First-principles data

The reaction MoO2Cl2 → MoO2Cl* + Cl* (with one of the surface's O pulled off it and onto the Mo in the product's settled form) on amorphous HfO2 bearing 6.7 fluorine atoms per square nanometer (1.19 nm² cell, gas at 10 Pa) was studied in transition-state theory on rev-vdW-DF2//r²SCAN+rVV10 (remark: this method missed its lab check on sticking probabilities; includes a rearrangement of the surface; one patch of a glass that a learned potential made; the product can fall back, so it assumes a further step that takes 1 s; the slab has a lower form), where its log10 of the site-normalised net rate (s⁻¹) at 150 °C, parallel reactions not considered equals 3.8, its log10 of the site-normalised net rate (s⁻¹) at 250 °C, parallel reactions not considered equals 0.8, its log10 of the site-normalised net rate (s⁻¹) at 350 °C, parallel reactions not considered equals -1.4 and its log10 of the site-normalised net rate (s⁻¹) at 450 °C, parallel reactions not considered equals -3.0.

Within optB88-vdW//r²SCAN+rVV10, the reaction [C4H9S]* + SiH2(NEt2)2 → NEt2* + [C4H9S]SiH2(NEt2) (SiH2(NEt2)2 = bis(diethylamino)silane) at a full inhibitor layer of butanethiol (bound by BuSH → C4H9S* + ½ H2; 6.1 per nm²) on bare Cu(111) surface (1.48 nm² cell) (remark: not checked against measurements; a surface atom is drawn up, over an unknown barrier; from a constrained structure, not a true saddle) is found to have a ΔE‡ relative to the separated reactants of 2.35 eV and an Ea from the adsorbed state of 3.05 eV.

The reaction [C6H5O]* + MoCl5 → Cl* + [C6H5O]MoCl4 at a full inhibitor layer of phenol (bound by phenol → C6H5O* + ½ H2; 5.6 per nm²), less one molecule per cell, on bare TiN(100) (1.78 nm² cell) was studied in rev-vdW-DF2//r²SCAN+rVV10 (remark: not checked against measurements; from a constrained structure, not a true saddle; the top may be a constrained point on the way into the layer), where its ΔE‡ relative to the separated reactants equals 0.58 eV.

Within transition-state theory on ωB97M-V//r²SCAN+rVV10, (cyclopentadienyl)tris(dimethylamido)hafnium adsorbed on a full inhibitor layer of octylphosphonic acid (bound by OctPO3H2 + OH* → PC8H18O3* + H2O; 4.1 per nm²) on amorphous SiO2 with 4.1 OH per nm² (1.45 nm² cell, gas at 10 Pa) (remark: not checked against measurements; one patch of a glass that a learned potential made; the slab has a lower form; with estimated vibrations) is found to have a log10(θ) at adsorption-desorption equilibrium for the intact molecule, 250 °C, reactions ignored of -8.6.

The reaction [C4H9S]* + WCl5 → Cl* + [C4H9S]WCl4 at a full inhibitor layer of butanethiol (bound by BuSH → C4H9S* + ½ H2; 6.1 per nm²) on bare W(110) surface (1.48 nm² cell) was studied in r²SCAN+rVV10 (remark: not checked against measurements), where its reaction energy to the adsorbed products, relative to the separated reactants equals 0.65 eV.

Within ωB97M-V//r²SCAN+rVV10, the reaction Ru(acac)(CO)2* + H2 → RuH(CO)2* + Hacac on amorphous WO3 with 4.1 OH per nm² (a model of tungsten's native oxide), carrying the product of O-H* + Ru(acac)2(CO)2 → O-Ru(acac)(CO)2* + Hacac (1.46 nm² cell) (remark: not checked against measurements; one patch of a glass that a learned potential made; the precursor's own reaction is doubtful) is found to have a reaction energy to the adsorbed products, relative to the separated reactants of -0.12 eV, a ΔE_rxn (separated reactants → separated products) of 0.64 eV and a product desorption energy of 0.76 eV.

Within transition-state theory on rev-vdW-DF2//r²SCAN+rVV10, tris(acetylacetonato)ruthenium adsorbed on bare Ru(0001) (1.57 nm² cell) (remark: this method missed its lab check on desorption; crowded by its periodic images; the adsorbed molecule has a nearly broken bond) is found to have an Arrhenius desorption activation energy of the intact molecule at 250 °C of 4.10 eV, a lg(k_des/s⁻¹), molecular desorption, T = 150 °C of -26.0, a lg(k_des/s⁻¹), molecular desorption, T = 250 °C of -16.6, a lg(k_des/s⁻¹), molecular desorption, T = 350 °C of -10.3 and a lg(k_des/s⁻¹), molecular desorption, T = 450 °C of -5.7.

The reaction Ru(tmm)(CO)3 → Ru(tmm)(CO)2* + CO (Ru(tmm)(CO)3 = tricarbonyl(trimethylenemethane)ruthenium) at a full inhibitor layer of aniline (bound by aniline → aniline*; 0.9 per nm²) on amorphous Al2O3 bearing 7.2 fluorine atoms per square nanometer (1.11 nm² cell) was studied in ωB97M-V//r²SCAN+rVV10 (remark: not checked against measurements; an unconfirmed saddle; one patch of a glass that a learned potential made; the slab has a lower form), where its ΔE‡ relative to the separated reactants equals 1.00 eV, its Ea from the adsorbed state equals 1.75 eV and its transition-state destabilization by the inhibitor (positive if raised), inhibited minus uninhibited surface at their respective best sites equals 0.51 eV.